Calculated properties

r2SCAN meta-GGA run on CoPdGe in Pnma, #62 finished: cell volume per atom = 13.4 Å^3/atom